First-principles data

PBEsol predicts that tetragonal LaYAl<sub>2</sub>O<sub>6</sub> (space group I-42m, No. 121) (uniaxial ε_[100] = +1.6%, ε<sub>⊥</sub> = 0) has a mean electron mass of 0.65 m_e.
LDA (VWN) gives a sheet of HfSSe a mean electron mass of 0.34 m_e.
TASK gives tetragonal AlSi<sub>2</sub>NbO<sub>8</sub> (space group I-4m2, No. 119) a mean electron mass of 1.87 m_e.
PBEsol predicts that trigonal PbSi<sub>3</sub>C<sub>4</sub> (space group P3m1, No. 156) has a mean electron mass of 0.34 m_e.
PBE gives In3AlGa2N6 (space group P31m) a mean electron mass of 0.10 m_e.
GFN1-xTB (tight binding) predicts that monoclinic GeSi<sub>2</sub>N<sub>4</sub> (space group Pm, No. 6) (-2.4% (001) biaxial strain) has a mean electron mass of 0.96 m_e.
PBEsol predicts that monoclinic CsRbGe<sub>2</sub>Cl<sub>6</sub> (space group Pm, No. 6) (+0.8% uniaxial deformation along [100]) has a mean electron mass of 1.21 m_e.
PBE predicts that tetragonal CdAlGaS<sub>4</sub> (space group I-4, No. 82) (-2% (110) biaxial strain) has a mean electron mass of 0.25 m_e.
LDA gives monoclinic Ge<sub>8</sub>S<sub>3</sub>Se<sub>4</sub>Te (space group Pm, No. 6) ([001], [010] shear strain component = +1.5%) a mean electron mass of 0.23 m_e.
PBEsol gives cubic LaSnAlTiO<sub>6</sub> (space group F-43m, No. 216) (-1.2% uniaxial deformation along [001]) a mean electron mass of 1.35 m_e.
revPBE predicts that CaPbTe2 (space group P4/mmm) has a mean electron mass of 0.14 m_e.
LDA predicts that cubic Rb<sub>4</sub>Ca<sub>3</sub>CdCl<sub>12</sub> (space group Im-3m, No. 229) has a mean electron mass of 0.45 m_e.
LDA predicts that trigonal Al<sub>4</sub>PAs<sub>2</sub>Sb (space group P3m1, No. 156) (remark: doubtful) has a mean electron mass of 0.21 m_e.
r2SCAN gives tetragonal B<sub>3</sub>P<sub>2</sub>As (space group I-4m2, No. 119) (+1% uniaxial deformation along [100]) a mean electron mass of 0.32 m_e.
r²SCAN+rVV10 predicts that tetragonal PbGeO<sub>2</sub> (space group P4mm, No. 99) has a mean electron mass of 0.28 m_e.
PBEsol predicts that rhombohedral GaLuO<sub>3</sub> (space group R3c, No. 161) has a mean electron mass of 0.36 m_e.
r2SCAN gives trigonal GeTi<sub>3</sub>O<sub>8</sub> (space group P312, No. 149) (-3% uniaxial deformation along [0001]) a mean electron mass of 1.64 m_e.
rSCAN gives tetragonal MgSc<sub>2</sub>O<sub>4</sub> (space group I4/mmm, No. 139) a mean electron mass of 0.83 m_e.
PBE predicts that monoclinic K<sub>2</sub>Na<sub>3</sub>Ag<sub>3</sub>Se<sub>4</sub> (space group Cm, No. 8) (under biaxial strain of +2% in the (001) plane, other dimensions fixed) has a mean electron mass of 0.25 m_e.
GLLB-SC gives monoclinic Ga<sub>3</sub>PAs<sub>2</sub> (space group Cc, No. 9) (+2.25% (010) biaxial strain) a mean electron mass of 0.06 m_e.
LAK predicts that monoclinic ordered Ge<sub>0.5</sub>Si<sub>2.5</sub>N<sub>4</sub> (space group Pm, No. 6) (+2.4% (010) biaxial strain) has a mean electron mass of 0.43 m_e.
LDA predicts that CuHgSBr (space group Pmma) (+3% biaxial strain in the (100) plane, other dimensions held) has a mean electron mass of 0.28 m_e.
vdW-DF-cx gives rhombohedral Li<sub>2</sub>TaNbO<sub>6</sub> (space group R3, No. 146) (-0.75% (11-20) biaxial strain) a mean electron mass of 1.10 m_e.
rev-vdW-DF2 predicts that Al2TeSe (space group R3m) (remark: doubtful) has a mean electron mass of 0.41 m_e.
PBE predicts that B2PN (space group P-4m2) (-2.4% biaxial strain in the (001) plane) has a mean electron mass of 0.26 m_e.
PBEsol gives rhombohedral ZnHfO<sub>3</sub> (space group R3c, No. 161) ([11-20], [0001] shear strain component = +3%) a mean electron mass of 0.39 m_e.
optB88-vdW gives tetragonal Mg<sub>2</sub>ZnO<sub>3</sub> (space group I4/mmm, No. 139) (+0.8% (001) biaxial strain) a mean electron mass of 0.29 m_e.
PBEsol predicts that HfTiO4 (space group P21) has a mean electron mass of 1.91 m_e.
PBE gives rhombohedral ordered In<sub>0.5</sub>Ga<sub>1.5</sub>O<sub>3</sub> (space group R3, No. 146) a mean electron mass of 0.22 m_e.
PBEsol predicts that SrPbTi2O6 (space group I-42m) (remark: doubtful) has a mean electron mass of 0.63 m_e.
PBE+D3(BJ) predicts that orthorhombic ordered Ga<sub>0.75</sub>Al<sub>0.25</sub>P (space group Pmm2, No. 25) (-3% uniaxial deformation along [001]) has a mean electron mass of 0.31 m_e.
LAK predicts that trigonal ordered In<sub>0.75</sub>Al<sub>0.25</sub>N (space group P3m1, No. 156) has a mean electron mass of 0.11 m_e.